DFT results

Ca4IrSn8 (Pmm2), 119Sn Mössbauer spectrum by r2SCAN -> average isomer shift relative to CaSnO3 or SnO2 2.24 mm/s
Ba2InGa4Sn3 (P-4m2, #115), Mössbauer hyperfine parameters of 119Sn by r2SCAN -> average isomer shift relative to CaSnO3 or SnO2 2.08 mm/s
LaAgSn2Te4 (P2/m, #10), Mössbauer hyperfine parameters of 119Sn by r2SCAN+rVV10 -> average isomer shift relative to CaSnO3 or SnO2 3.71 mm/s
Sr3GaSn3 (C2/m, #12), Mössbauer hyperfine parameters of 119Sn by r2SCAN -> average isomer shift relative to CaSnO3 or SnO2 2.05 mm/s
TmMn6Sn6 (P6/mmm, #191), Mössbauer hyperfine parameters of 119Sn by r2SCAN -> average isomer shift relative to CaSnO3 or SnO2 1.90 mm/s
Sc2Ti4Sn3C3 (C2/c, #15), Mössbauer hyperfine parameters of 119Sn by r2SCAN -> average isomer shift relative to CaSnO3 or SnO2 2.11 mm/s
CaScSn6 (P4/mmm), 119Sn Mössbauer spectrum by r2SCAN -> average isomer shift relative to CaSnO3 or SnO2 2.53 mm/s
Sr2IrPt3Sn4 (P-4m2, #115), Mössbauer hyperfine parameters of 119Sn by r2SCAN -> average isomer shift relative to CaSnO3 or SnO2 1.65 mm/s
Ba4Sn9Bi3 (P63/mmc, #194), Mössbauer hyperfine parameters of 119Sn by r2SCAN -> average isomer shift relative to CaSnO3 or SnO2 2.47 mm/s
Hf3TiSn2C2 (P3m1), 119Sn Mössbauer spectrum by r2SCAN -> average isomer shift relative to CaSnO3 or SnO2 2.02 mm/s
Sn3O4 (Pbam, #55), Mössbauer hyperfine parameters of 119Sn by r2SCAN -> average isomer shift relative to CaSnO3 or SnO2 2.13 mm/s
Sr2Ir3Sn5 (Ibam), 119Sn Mössbauer spectrum by r2SCAN -> average isomer shift relative to CaSnO3 or SnO2 1.79 mm/s
La2TiPd3Sn4 (P-4m2), 119Sn Mössbauer spectrum by r2SCAN -> average isomer shift relative to CaSnO3 or SnO2 1.75 mm/s
BaNiSn3 (Pmn21), 119Sn Mössbauer spectrum by r2SCAN -> average isomer shift relative to CaSnO3 or SnO2 2.27 mm/s
Ba2YPt4Sn3 (P-4m2, #115), Mössbauer hyperfine parameters of 119Sn by r2SCAN -> average isomer shift relative to CaSnO3 or SnO2 1.71 mm/s
Sr3Pt2Sn3 (C2/m, #12), Mössbauer hyperfine parameters of 119Sn by r2SCAN -> average isomer shift relative to CaSnO3 or SnO2 2.05 mm/s
Ba2InSn7 (P-4m2, #115), Mössbauer hyperfine parameters of 119Sn by r2SCAN -> average isomer shift relative to CaSnO3 or SnO2 2.29 mm/s